Calculated properties

HSE06 hybrid DFT predicts that MgHgZn$_{2}$Te$_{4}$ (space group #82) has a formation enthalpy of -0.62 eV atom⁻¹.
PBEsol+D3 predicts that CsAuCdSe$_{2}$ (space group #67) (remark: doubtful: it includes the strain energy of another functional's geometry) has a formation enthalpy of -0.69 eV atom⁻¹.
r2SCAN meta-GGA gives Y$_{2}$ZrC$_{2}$N (space group #12) a formation enthalpy of -0.97 eV atom⁻¹.
N12 predicts that Ta$_{2}$NbCN$_{2}$ (space group #44) has a formation enthalpy of -0.84 eV atom⁻¹.
optB88-vdW gives WP (tungsten monophosphide) (space group #109) a formation enthalpy of -0.32 eV atom⁻¹.
DFT (PBEsol) predicts that AlSiO3 (space group P-31m) has a formation enthalpy of -2.77 eV atom⁻¹.
SCAN predicts that ZrTiCo2Si2 (space group Imma) (remark: doubtful: it includes the strain energy of another functional's geometry) has a formation enthalpy of -0.77 eV atom⁻¹.
r²SCAN+SOC predicts that Ag$_{4}$SnIn (space group #123) has a formation enthalpy of 0.02 eV atom⁻¹.
r2SCAN meta-GGA predicts that Sr$_{2}$PbSe$_{3}$ (space group #164) has a formation enthalpy of -1.80 eV atom⁻¹.
HSE06+D3(BJ) gives Hf$_{2}$TiSe$_{6}$ (space group #12) a formation enthalpy of -1.42 eV atom⁻¹.
r²SCAN+rVV10 predicts that Bi$_{2}$P$_{2}$Te$_{4}$IBr$_{3}$ (space group #8) (remark: doubtful: it includes the strain energy of another functional's geometry) has a formation enthalpy of -0.36 eV atom⁻¹.
DFT-LDA predicts that Hf2CuPd (space group Fm-3m) has a formation enthalpy of -0.37 eV atom⁻¹.
MACE-MPA-0 (machine-learned potential) gives Sr$_{2}$P (space group #141) a formation enthalpy of -0.85 eV atom⁻¹.
MACE-MPA-0 (machine-learned potential) predicts that TiTa5 (space group C2/m) has a formation enthalpy of 0.04 eV atom⁻¹.
GAM gives HfVAl$_{2}$ (space group #123) a formation enthalpy of -0.24 eV atom⁻¹.
r²SCAN+D3(BJ)-ATM predicts that Zn$_{7}$SeS$_{5}$Te (space group #8) has a formation enthalpy of -0.91 eV atom⁻¹.
OFR2 gives Hf2S3Se (space group Pm) (remark: doubtful: it includes the strain energy of another functional's geometry) a formation enthalpy of -1.67 eV atom⁻¹.
MS1 predicts that TaTiCN (space group #187) has a formation enthalpy of -0.71 eV atom⁻¹.
PET-OMat-S (machine-learned potential) predicts that ScTiAl$_{6}$ (space group #187) has a formation enthalpy of -0.36 eV atom⁻¹.
PET-OMat-S+D3(BJ) (machine-learned potential) gives La2Al2Se3S (space group Cm) a formation enthalpy of -1.44 eV atom⁻¹.
DFT (PBEsol) predicts that Zn$_{4}$Mg$_{2}$Se$_{4}$TeS (space group #8) has a formation enthalpy of -0.77 eV atom⁻¹.
DFT-LDA gives Sr$_{4}$ZnCdP$_{2}$As$_{2}$ (space group #6) (remark: doubtful: it includes the strain energy of another functional's geometry) a formation enthalpy of -0.87 eV atom⁻¹.
r2SCAN meta-GGA gives Y$_{2}$CuGe (space group #38) a formation enthalpy of -0.68 eV atom⁻¹.
MACE-MPA-0+D3(BJ) (machine-learned potential) gives MgO$_{2}$ (magnesium dioxide) (space group #205) a formation enthalpy of -1.93 eV atom⁻¹. When it is measured, the formation enthalpy is -148.9 kcal/mol (298 K).
DFT (PBEsol) predicts that Ag$_{3}$PO$_{4}$ (trisilver phosphate) (space group #164) (remark: doubtful: it includes the strain energy of another functional's geometry) has a formation enthalpy of -1.09 eV atom⁻¹. When Ag3PO4 (P-43n) is measured, the formation enthalpy is -1.302 eV/atom (298 K).
DFT-LDA predicts that ZrTiAu$_{8}$ (space group #83) (remark: doubtful: it includes the strain energy of another functional's geometry) has a formation enthalpy of -0.39 eV atom⁻¹.
r²SCAN+D3(BJ) predicts that In$_{5}$P$_{4}$Sb (space group #44) (remark: doubtful: it includes the strain energy of another functional's geometry) has a formation enthalpy of -0.32 eV atom⁻¹.
AM05 gives β1-Cu$_{3}$Al (remark: doubtful: it includes the strain energy of another functional's geometry) a formation enthalpy of -0.16 eV atom⁻¹. Experiment gives Cu3Al (phase not stated) a formation enthalpy of -16.8 kcal/mol (298 K).
PBEsol+SOC gives Rb$_{2}$AcYTe$_{2}$S$_{2}$ (space group #10) (remark: doubtful: it includes the strain energy of another functional's geometry) a formation enthalpy of -1.58 eV atom⁻¹.
SevenNet-l3i5 (machine-learned potential) gives Ru$_{2}$Co (space group #194) a formation enthalpy of 0.18 eV atom⁻¹.
MACE-MPA-0 (machine-learned potential) gives La$_{3}$Y$_{3}$Zn$_{3}$AlGa$_{2}$ (space group #44) a formation enthalpy of -0.44 eV atom⁻¹.
DFT (PBEsol) gives Na2GeN2 (space group I4/mmm) a formation enthalpy of 0.12 eV atom⁻¹.